Simulation summary

formula; space group; case; theory; remark; result
H_i near the a-HfO2/a-In3GaZn2O8 interface; -; host a-HfO2, depth from interface 1: 0.2 Å, bonded neighbors: 1 O at q = +1, 1 In and 1 Zn at q = -1; TASK; "one site in one model; shallow levels aren't counted"; "lowest-formation-energy charge state with the Fermi level at the valence band edge of amorphous In3GaZn2O8 1 e; stable defect charge for the Fermi level at the bottom of the conduction band of amorphous In3GaZn2O8 -1 e"
dissociative electron capture by gaseous CuClBr to give CuCl⁻ and atomic bromine; -; -; PBE0-D3(BJ)//ωB97X-D3(BJ); "not checked against measurements; the double hybrid and the other functionals disagree"; thermodynamic threshold (T = 0 K) 0.94 eV
monoclinic ZrO2; P2_1/c; vacancy on the oxygen sublattice (V_O), lowest-energy structure taken separately for each charge; HSE; not checked against measurements; "minimum principal component of the elastic dipole tensor for q = 0 (positive = expansive) -2.2 eV; intermediate eigenvalue of the elastic dipole tensor in charge state 0 (positive for lattice expansion) -0.2 eV; maximum eigenvalue of the elastic dipole tensor Pij for q = 0 (positive = expansive) 0.1 eV"
diamond-cubic Ge; Fd-3m; vacancy of Ge, net spin 2 μB at charge -2 and 1 μB at charge -3; HISS; "the spin is unsure; such values missed their lab check"; "structural relaxation energy of the q = -2 state from the atomic positions of the q = -3 state 0.09 eV; HR factor, q = -2, starting at the q = -3 geometry 9.4; effective vibrational energy ħΩ of the charge -2 state along the -2/-3 configuration coordinate 9 meV; structural relaxation energy of the q = -3 state from the atomic positions of the q = -2 state 0.11 eV; HR factor, q = -3, starting at the q = -2 geometry 9.7; effective vibrational energy ħΩ of the charge -3 state along the -2/-3 configuration coordinate 12 meV"
gaseous SiMe3(NCO); -; name: (isocyanato)trimethylsilane; ωB97X-D3(BJ); -; zero-point energy 3.413 eV
amorphous multicomponent oxide with In, Ga and Zn cations in a mole ratio of 4:2:3; -; "In atom (bonded to 5 O; 3.61 Å from the defect) at an O vacancy (charge +2; the missing O was bonded to 1 In, 1 Ga and 1 Zn; nearest metals Zn at 2.2 Å, In at 2.2 Å, Ga at 2.3 Å, Zn at 3.3 Å and In at 3.4 Å)"; r²SCAN; "not checked against measurements; a learned potential made the glass; without the cell's charged background, about 0.2 eV higher per unit of positive charge; with the core hole its sign may differ"; "In 1s binding energy shift in the initial-state approximation, relative to the In mean in the pristine film -0.49 eV; In 1s binding energy shift in the initial-state approximation, relative to the same atom without the defect -0.32 eV"
polar Pca2₁ ZrO2 with cation-site fractions of 3.12% Ga and 3.12% Ta; -; zero external stress, one special quasi-random Zr30GaTaO64 cell, domain-wall-free switching with interchange of the spacer and polar layers; GGA-PBEsol; not checked against measurements; "relative energy of the reversed state (initial state = 0, dopants not redistributed) -1.1 meV per formula unit; spontaneous polarization Ps (half the switched charge along c) 52.0 μC/cm²"
beta-Si3N4; -; rhenium on the silicon site (Re_Si), lowest-energy structure taken separately for each charge; r²SCAN; not checked against measurements; "algebraically smallest eigenvalue of Pij, the elastic dipole tensor, in the -1 charge state with EF at the valence-band edge (positive if the crystal expands) 6.0 eV; middle eigenvalue of the elastic dipole tensor, charge state -1, EF at the valence band maximum (positive for lattice expansion) 17.3 eV; maximum eigenvalue of the elastic dipole tensor Pij for q = -1 and EF = E_VBM (positive = expansive) 18.4 eV"
amorphous Al2O3 with 7.2 OH per nm²; -; "reaction C4H12NOSi* + H* → C4H13NOSi at a full inhibitor layer of bis(dimethylamino)dimethylsilane (bound by SiMe2(NMe2)2 + H* → SiC4H12N* + C2H7N; 1.8 per nm²), 1.11 nm² cell"; rev-vdW-DF2//r²SCAN+rVV10; "r2SCAN+rVV10 missed its lab check on layers' densities and losses; one patch of a glass that a learned potential made; the slab has a lower form"; "Ea 0.39 eV; reaction energy to the adsorbed products 0.32 eV; ΔE_rxn to the separated products 1.56 eV; gaseous product desorption energy 1.24 eV"
monoclinic (P21/c) HfO2 with La on 6.25% of the cation sites and Nb on 6.25% of the cation sites; -; clamped to the polar phase's (001) plane at -2% biaxial strain, in its own lowest orientation, one quasi-random Hf28La2Nb2O64 cell; r²SCAN; not checked against measurements; "shortest axis of the pseudocubic unit cell 4.969 Å; pseudocubic lattice parameter bpc, with apc ≤ bpc ≤ cpc 5.171 Å; longest edge of the pseudocubic cell 5.420 Å"
gas-phase ion-pair formation e⁻ + MoCp2Cl → MoCpCl⁺ + Cp⁻ + e⁻; -; -; ωB97M-V//ωB97X-D3(BJ); not checked against measurements; thermodynamic threshold (T = 0 K) 8.47 eV
homogeneous gas reaction in which WCl6 and AlH(CH3)2 swap ligands to yield WHCl5 and Al(CH3)2Cl; -; -; transition-state theory with Eckart tunneling on ωB97M-V//ωB97X-D3(BJ); not checked against measurements; "log10 of the high-pressure-limit rate constant (cm³ molecule⁻¹ s⁻¹) at 100 °C -16.1; log10 of the high-pressure-limit rate constant (cm³ molecule⁻¹ s⁻¹) at 200 °C -15.6; log10 of the high-pressure-limit rate constant (cm³ molecule⁻¹ s⁻¹) at 300 °C -15.2; log10 of the high-pressure-limit rate constant (cm³ molecule⁻¹ s⁻¹) at 400 °C -14.9"
an isolated pair of neutral Kr and Ag atoms; -; lowest electronic state found, classical scattering by the repulsive part of the potential, by centre-of-mass energy; scalar-relativistic LDA; not checked against measurements; "cross section for momentum transfer at an energy of 100 eV 4.70 Å²; cross section for momentum transfer at an energy of 300 eV 3.02 Å²; cross section for momentum transfer at an energy of 1000 eV 1.71 Å²; cross section for momentum transfer at an energy of 3000 eV 0.891 Å²"
bare (100)-oriented silicon surface with asymmetric dimers in a primitive (2×2) pattern; -; Cl atom (bonded to Si of the surface) of reacted SiMe2Cl2 (split into C2H6ClSi (on Si) and Cl (on Si)), adsorbate coverage of 0.85 per nm²; HSE06 ΔSCF on r²SCAN+rVV10 geometries; "its lab check passed, but had no case like this; other products may be lower"; EB(Cl 2p3/2) (adsorbate-free surface E_vac = 0, calibrated to one experimental line) 204.05 eV
gas-phase dissociative ionization e⁻ + GeCl3(dmae) → GeCl3⁺ + dmae + 2 e⁻; -; dmae: 2-dimethylaminoethoxo; r²SCAN-D4//ωB97X-D3(BJ); not checked against measurements; thermodynamic threshold (T = 0 K) 11.92 eV
gas-phase dissociation AlH(OEt)⁻ → Al(OEt) + H⁻; -; -; ωB97M-V//ωB97X-D3(BJ); not checked against measurements; ΔE_diss(0 K) 1.76 eV
dissociation of Si2H6* into SiH3SiH2* and H* on the Si-terminated C54 TiSi2(111) surface precovered with 10.3 Cl atoms/nm²; -; lateral cell area: 1.36 nm²; harmonic transition-state theory on RPBE//rev-vdW-DF2; "the surface itself rearranges; the layer rearranges into a lower form than its reference; an adsorbed state may be short-lived; it may split as it lands; the layer has a lower arrangement that the search missed; the barrier may be too high, as the path starts above the reactants' lowest state; counts from the reactant's rearranged layer; the top may be too high, as its layer is in a higher form than the reactant's; may include a further rebuilding of the surface; the reactant is unbound in this method, so this means little"; "log10(k1/s⁻¹), forward step, T = 200 °C -13.4; log10(k1/s⁻¹), forward step, T = 300 °C -9.0; log10(k1/s⁻¹), forward step, T = 400 °C -6.0"
lone aluminum adatom on Al(110); -; -; transition-state theory on RPBE with r²SCAN+rVV10's prefactor; the same calculation in r2SCAN+rVV10 missed its lab check on barriers; "single-path hopping rate in the most favorable direction at 25 °C 2000 s⁻¹; single-path hopping rate in the most favorable direction at 100 °C 150000 s⁻¹; single-path hopping rate in the most favorable direction at 250 °C 2.1e+07 s⁻¹; single-path hopping rate in the most favorable direction at 400 °C 3.3e+08 s⁻¹"
Ta3B2; P4/mbm; DFT-r2SCAN optimised crystal structure; r²SCAN + Boltzmann transport with a constant mean free path; this method missed its lab check; "295 K ordinary Hall coeff. (low field, B along a, − for electrons, + for holes) 2.83 ×10⁻¹⁰ m³/C; normal Hall coefficient at 295 K in a weak magnetic field parallel to c (negative for n-type conduction) 2.84 ×10⁻¹⁰ m³/C; directional mean of the ordinary Hall coefficient for ωcτ ≪ 1 at 295 K (RH < 0 for electrons) 2.83 ×10⁻¹⁰ m³/C"
the gas-phase dissociative electron attachment e⁻ + NbF2Cl → NbFCl⁻ + F; -; -; CCSD(T)//ωB97X-D3(BJ); "not checked against measurements; a ground state's spin is unsure"; thermodynamic threshold (T = 0 K) 4.63 eV
Cl loss from SiCl4* to give SiCl3* and Cl* on the Si-terminated (112) facet of tetragonal-phase MoSi2 already carrying 7.3 N adatoms per nm²; -; lateral cell area: 1.24 nm²; optB88-vdW//rev-vdW-DF2; "the same calculation in rev-vdW-DF2 missed its lab check on clean surfaces' barriers; the layer has a lower arrangement that the search missed; the surface itself rearranges; may include a further rebuilding of the surface"; "saddle-point energy with respect to the gaseous reactant 0.06 eV; coverage-induced shift of the transition-state energy from its clean-surface value, both relative to the gas phase -0.30 eV"
ZnInGaO4; R3m; Au on Zn's site, ordered model, charge +1, no free-carrier scattering, 1e20 defects/cm³, averaged over directions; HSE06 (partly with r²SCAN force constants) + T-matrix and Boltzmann transport; "the same calculation in r2SCAN missed its lab check on dopants that give free carriers; the defect's scattering is probably a little low; the real, disordered material conducts heat much less well"; "lattice thermal conductivity (LTC) at T = 200 K 26.0 W/(m K); lattice thermal conductivity (LTC) at T = 400 K 12.9 W/(m K); lattice thermal conductivity (LTC) at T = 600 K 8.79 W/(m K)"
gas-phase reaction BF3(SMe2) → BF3 + Me2S; -; -; PBE0-D3(BJ); this method missed its lab check; "bond dissociation enthalpy at 298 K 46.3 kJ/mol; ΔS(298 K, 1 bar) for the reaction 150 J/(mol K)"
initially clean AlN(10-10) with 4.3 adsorbed HCl molecules per nm²; -; removal of one surface atom as AlCl3(g), A = 0.93 nm² per surface cell; RPBE//r²SCAN+rVV10; "not checked against measurements; an upper bound"; E_rem, lowest value among the sites found, any ligands sourced from the surface 5.54 eV
gaseous ZrCl(OEt)⁺; -; cation of: chloro(ethoxo)zirconium; ωB97M-V//ωB97X-D3(BJ); -; ground-state multiplicity 2
gaseous FeH(CO)4; -; name: tetracarbonylhydridoiron; ωB97X-D3(BJ); -; "Hirshfeld charge on Fe -0.03 e; Hirshfeld charge on H -0.04 e; least positive Hirshfeld partial charge among the CO ligands 0.01 e; max. signed Hirshfeld charge on one CO ligand 0.02 e; Hirshfeld spin on Fe 0.83; Hirshfeld spin on H -0.01"
antipolar Pbca HfO2 (010) slab in vacuum (5 cation layers); -; pristine surface, indexed using lattice parameters 10.0, 5.2 and 5.0 Å; one-shot HSE06 on r²SCAN+rVV10 orbitals and geometries; "not checked against measurements; the k-mesh can miss a band edge"; EA (bulk band edge, mean of both faces) 3.87 eV
slab of GaN(10-10) with one OH adsorbed at each top-layer Ga site and one H at each top-layer N site; -; etch step *Ga + *OH + HF(g) + H2O(g) → *Ga-F + H2O(g) + H2O(g) (HF turning OH into H2O, with H2O as the proton's relay), 0.99 nm² slab model; HSE06-D3(BJ)//r²SCAN+rVV10; not checked against measurements; "activation energy Ea with respect to the adsorbed reactant state 0.35 eV; transition-state energy minus the sum of the isolated reactant energies -0.89 eV; Ea,rev (from adsorbed products) 0.27 eV; effective activation energy Ea,eff (largest rise from any state to any subsequent state, desorption included) 1.04 eV"
Co(0001) slab carrying a complete H adlayer in the fcc hollows; -; reaction HfCl4 → HfCl3* + Cl*, surface cell area 0.84 nm², p = 10 Pa; transition-state theory on rev-vdW-DF2//r²SCAN+rVV10; "this method missed its lab check on sticking probabilities; a higher saddle may lie on the way; another reaction may be faster; the product can fall back, so it assumes a further step that takes 1 s"; "log10 of the net rate per site in s⁻¹ at 150 °C, for this reaction in the absence of competing ones -19.5; log10 of the net rate per site in s⁻¹ at 250 °C, for this reaction in the absence of competing ones -18.2; log10 of the net rate per site in s⁻¹ at 350 °C, for this reaction in the absence of competing ones -17.3; log10 of the net rate per site in s⁻¹ at 450 °C, for this reaction in the absence of competing ones -16.7"
surface dissociation step SiCl3N(CH3)2* + * → SiCl2N(CH3)2* + Cl* on Ni/Si-terminated NiSi(111); -; -; harmonic transition-state theory on r²SCAN+rVV10//rev-vdW-DF2; "the same calculation in rev-vdW-DF2 missed its lab check on barriers; the saddle is mainly another motion than the bond's breaking"; "log10(k1/s⁻¹), forward step, T = 200 °C 8.3; log10(k1/s⁻¹), forward step, T = 300 °C 9.0; log10(k1/s⁻¹), forward step, T = 400 °C 9.5; log10 of the reverse rate constant in s⁻¹ at 300 °C, per site at unit coverages -7.4; log10 of the reactive sticking probability at 300 °C -2.5"
Cu(111): SiH2OC(CH3)(CHC(CH3)(O))* -> SiHOC(CH3)(CHC(CH3)(O))* + H*; -; -; r²SCAN+rVV10//rev-vdW-DF2; not checked against measurements; ΔE of reaction with adsorbates at infinite separation -0.01 eV
fully oxygen-covered TiN(111), with the O adatoms extending the N sublattice and a third of them carrying H; -; "C atom (in C5H14AlO; bonded to 3 H and C; one of 2 alike) of reacted AlMe2(OiPr) (turned into C5H14AlO (with H from the slab, on O)), adsorbate coverage of 1.08 per nm²"; PBEsol ΔSCF on r²SCAN+rVV10 geometries; "its lab check passed, but had no case like this; an idealized termination; other products may be lower; the hole is probably overscreened in this small cell"; EB(C 1s) (EF = 0, calibrated to one experimental line) 285.76 eV